At the DFT (r2SCAN) level, diffusion of the interstitial H along the Σ9 (221)[1-10] symmetric tilt grain boundary in fluorite CoSi2 (remark: not checked against measurements) shows a segregation energy relative to the same defect in bulk CoSi2 (negative = favourable) of -0.70 eV.

At the DFT (r2SCAN) level, diffusion of the Si self-interstitial along the coincidence interface of Si-terminated CoSi2(111) with Ta-terminated WC-type TaN(0001) (matched at 7:12 surface cells, rotated by 10.9°, TaN strained by -2.2% and -2.2%) (remark: this method missed its lab check; an idealized interface; may depend on the cell's width; the defect's lowest form includes an antisite, and might come apart) shows a segregation energy relative to the same defect in bulk CoSi2 (negative = favourable) of -0.52 eV.